AcBr3 (actinium(III) bromide) (P6_3/m, No. 176), n-type carriers by HSE06 with spin–orbit coupling -> peak τ-scaled power factor σS²/τ at room temperature 3.4 ×10¹⁰ W/(m K² s), peak τ-scaled power factor σS²/τ at 600 K 8.6 ×10¹⁰ W/(m K² s), peak τ-scaled power factor σS²/τ at 900 K 14 ×10¹⁰ W/(m K² s)